- amorphous InGaZnO4 of low density (5.24 g/cm³), Ga atom (bonded to 4 O at 1.84 to 1.92 Å), defect-free, quenched sample 6: HSE06 on r²SCAN geometries (remark: such values missed their lab check; a learned potential made the glass) quadrupole interaction constant C_Q of the ⁷¹Ga nucleus 16.1 MHz